Calculated properties

Calculations on Sr$_{2}$PtAgZn$_{6}$ in C2/m, monoclinic with r2SCAN yield a Drude plasma energy ħΩ_p of 4.02 eV, a √⟨v_F²⟩ of 5.17 ×10⁵ m/s, a figure of merit ρ$_{0λ}$ of 16.7 ×10⁻¹⁶ Ω m², a min. plasma freq. of 3.32 eV, a maximum Drude plasma frequency of 4.60 eV and a product of bulk resistivity and mean free path (ρ$_{0λ}$) along the optimal axis of 13.1 ×10⁻¹⁶ Ω m². Calculations on La$_{2}$Ag$_{4}$Zn$_{5}$ in Fmmm, orthorhombic with r2SCAN yield a Drude plasma energy ħΩ_p of 3.77 eV, a √⟨v_F²⟩ of 4.99 ×10⁵ m/s, a figure of merit ρ$_{0λ}$ of 18.2 ×10⁻¹⁶ Ω m², a min. plasma freq. of 3.24 eV, a maximum Drude plasma frequency of 4.08 eV and a product of bulk resistivity and mean free path (ρ$_{0λ}$) along the optimal axis of 16.2 ×10⁻¹⁶ Ω m². With r2SCAN, we obtain for NbCu2 in P6/mmm a Drude plasma energy ħΩ_p of 4.90 eV, a √⟨v_F²⟩ of 7.02 ×10⁵ m/s, a figure of merit ρ$_{0λ}$ of 16.3 ×10⁻¹⁶ Ω m², a min. plasma freq. of 2.58 eV, a maximum Drude plasma frequency of 7.66 eV and a product of bulk resistivity and mean free path (ρ$_{0λ}$) along the optimal axis of 8.21 ×10⁻¹⁶ Ω m². Calculations on Mg2PtZn in Cmcm with r2SCAN yield a Drude plasma energy ħΩ_p of 5.28 eV, a √⟨v_F²⟩ of 7.28 ×10⁵ m/s, a figure of merit ρ$_{0λ}$ of 13.7 ×10⁻¹⁶ Ω m², a min. plasma freq. of 4.90 eV, a maximum Drude plasma frequency of 5.60 eV and a product of bulk resistivity and mean free path (ρ$_{0λ}$) along the optimal axis of 12.2 ×10⁻¹⁶ Ω m². With r2SCAN, we obtain for LaAg$_{2}$Zn in Cmcm, orthorhombic a Drude plasma energy ħΩ_p of 4.37 eV, a √⟨v_F²⟩ of 4.97 ×10⁵ m/s, a figure of merit ρ$_{0λ}$ of 13.7 ×10⁻¹⁶ Ω m², a min. plasma freq. of 4.31 eV, a maximum Drude plasma frequency of 4.40 eV and a product of bulk resistivity and mean free path (ρ$_{0λ}$) along the optimal axis of 13.2 ×10⁻¹⁶ Ω m². With r2SCAN, we obtain for MoRh$_{3}$Ga$_{2}$ in P4/mmm, tetragonal a Drude plasma energy ħΩ_p of 4.64 eV, a √⟨v_F²⟩ of 4.72 ×10⁵ m/s, a figure of merit ρ$_{0λ}$ of 13.9 ×10⁻¹⁶ Ω m², a min. plasma freq. of 4.22 eV, a maximum Drude plasma frequency of 4.83 eV and a product of bulk resistivity and mean free path (ρ$_{0λ}$) along the optimal axis of 13.3 ×10⁻¹⁶ Ω m². With r2SCAN, we obtain for Sc$_{3}$PdPt$_{2}$ in P4/mmm, tetragonal a Drude plasma energy ħΩ_p of 6.66 eV, a √⟨v_F²⟩ of 7.32 ×10⁵ m/s, a figure of merit ρ$_{0λ}$ of 8.32 ×10⁻¹⁶ Ω m², a min. plasma freq. of 6.66 eV, a maximum Drude plasma frequency of 6.68 eV and a product of bulk resistivity and mean free path (ρ$_{0λ}$) along the optimal axis of 8.28 ×10⁻¹⁶ Ω m². With r2SCAN, we obtain for Sc$_{3}$HfPd$_{4}$ in R-3m, rhombohedral a Drude plasma energy ħΩ_p of 5.01 eV, a √⟨v_F²⟩ of 5.35 ×10⁵ m/s, a figure of merit ρ$_{0λ}$ of 11.2 ×10⁻¹⁶ Ω m², a min. plasma freq. of 4.70 eV, a maximum Drude plasma frequency of 5.16 eV and a product of bulk resistivity and mean free path (ρ$_{0λ}$) along the optimal axis of 10.7 ×10⁻¹⁶ Ω m².